DFT results

TiNbCuAl3 in R3m
functional: PET-OMat-S (machine-learned potential)
highest zone-centre vibration of the computed cell: 518.1 cm⁻¹
energy of mixing from Nb2CuAl3 and Ti2CuAl3 in the R-3m structure: -10.59 meV/atom

SrLiO2 in P4/mmm, using the SrAgO2 cell parameters
functional: r2SCAN+D3(BJ)-ATM
density of states within about 0.2 eV of the Fermi level: 1.215 states/eV per atom
mean Fermi velocity: 1.797 10⁵ m/s
Drude plasma energy (mean over directions): 3.158 eV
Drude plasma energy (in the basal plane): 3.778 eV
resistivity times mean free path, ρλ (mean over directions): 10.95 10⁻¹⁶ Ω m²
resistivity times mean free path, ρλ (in the basal plane): 7.881 10⁻¹⁶ Ω m²

CaCu2Si in R-3m
functional: r²SCAN
resistivity times mean free path, ρλ (in the basal plane): 11.44 10⁻¹⁶ Ω m²
resistivity times mean free path, ρλ (along c): 29.99 10⁻¹⁶ Ω m²

NbVB8 in C2/m, external pressure of 3 GPa
functional: r²SCAN
lattice constant a: 5.790 Å
lattice constant b: 5.721 Å
lattice constant c: 5.785 Å
density: 4.551 g/cm³
mean distance to the nearest neighbour: 1.876 Å
shortest distance from V to its first shell of neighbours: 2.157 Å

AgCuZnSiSe4 in I-4
functional: PBEsol
lowest optical phonon at the zone centre (negative if imaginary): 43.85 cm⁻¹

Sc4PS4 in I4/m
functional: TM
volume: 19.6 Å³/atom

MgCd3S4 in P-43m
functional: r²SCAN
lowest optical phonon at the zone centre (negative if imaginary): 54.78 cm⁻¹

NbPt in P4/mmm
functional: MS2
density of states within about 0.2 eV of the Fermi level: 0.555 states/eV per atom
mean Fermi velocity: 6.406 10⁵ m/s